Be2Ac2SiO7 (P-421m, no. 113) was studied in HSE06 hybrid DFT, where its computed smallest direct band-gap energy Eg,dir equals 5.85 eV, its bandgap calculated with spin–orbit coupling (SOC) equals 5.76 eV and its computed min. direct gap (incl. SOC) equals 5.76 eV. YScRh (P-62m) was studied in r2SCAN meta-GGA, where its Sc–Rh nearest-neighbor distance equals 2.65 Å and its Y–Rh nearest-neighbor distance equals 2.89 Å. Within r2SCAN+U, PuAgNaBr6 (P-31c, no. 163) is found to have a silver 4d occupation number per atom of 9.9, a barycentre of the filled part of the Ag 4d band referenced to the valence band edge Ev of -1.89 eV, a plutonium 6d occupation number per atom of 2.3, a plutonium 5f occupation number per atom of 4.9, a barycentre of the filled part of the Pu 5f band referenced to the valence band edge Ev of -2.11 eV and a bromine 4p occupation number per atom of 5.3. Within r2SCAN meta-GGA, Pb2MgReO6 (Fm-3m) is found to have an oxygen 2p occupation number per atom of 5.0 and a normalized first moment of the occupied O 2p projected density of states about EF of -4.69 eV. Ca2Ag4Zn3Al (P-4m2) was studied in r2SCAN meta-GGA (remark: metallic, and in good metals electrons carry most of the heat), where its K/G equals 6.20, its longitudinal speed of sound equals 3.63 km/s, its shear wave velocity equals 1.32 km/s, its Debye-averaged speed of sound equals 1.50 km/s, its Debye characteristic temperature equals 164 K and its κL,min equals 0.47 W/(m K). ordered Ba0.5Sr0.5Al2 (Imm2, no. 44) was studied in r2SCAN meta-GGA, where its bare conduction-electron plasma energy Ep equals 2.08 eV, its smallest principal Drude plasma energy ħω_p equals 1.60 eV, its lowest bulk plasmon energy equals 11.48 eV, its total solar absorptance of an opaque surface equals 43 %, its daylight transmittance of a 10 nm film equals 14 % and its hyperbolic bandwidth equals 0.00 eV. NbMnO4 (Pm, no. 6) was studied in r2SCAN+U, where its Vzz(Mn) equals -2.41 ×10²¹ V/m², its EFG asymmetry parameter η at the Mn site equals 0.17, its unsigned quadrupole coupling constant (QCC) of Mn equals 19.2 MHz and its highest Mn NQR frequency equals 5.73 MHz. Within r2SCAN meta-GGA, AuCu4Ti (F-43m, no. 216) is found to have a Ti-3d N(EF) per eV per Ti atom of 1.98, a Cu-3d N(EF) per eV per Cu atom of 0.17 and an Au-5d N(EF) per eV per Au atom of 0.13. Within r2SCAN meta-GGA, CoFeS4 (P21/c) is found to have an average Co Bader charge of 0.73 e, an average Fe Bader charge of 0.81 e and an average S Bader charge of -0.39 e. Ca2ScNi7P3 (I-4m2) was studied in r2SCAN meta-GGA, where its scandium 3d occupation number per atom equals 2.0, its normalized first moment of the occupied Sc 3d projected density of states about EF equals -2.54 eV, its nickel 3d occupation number per atom equals 8.9, its normalized first moment of the occupied Ni 3d projected density of states about EF equals -2.00 eV, its phosphorus 3p occupation number per atom equals 4.2 and its normalized first moment of the occupied P 3p projected density of states about EF equals -4.25 eV. CoCu2F6 (C2/m, no. 12) was studied in r2SCAN+U, where its ΔHf equals -1.95 eV atom⁻¹. Within r2SCAN+rVV10 shifted to the HSE06 gap, C10H6CdN12 (I41/amd, no. 141) is found to have a zero-frequency electronic refractive index of 1.77, a clamped-ion dielectric permittivity ε(∞) of 3.14, a refractive index at 589 nm of 1.82, a long-wavelength Δn of 0.296, a birefringence Δn at 589 nm of 0.341 and an Abbe's number of 23.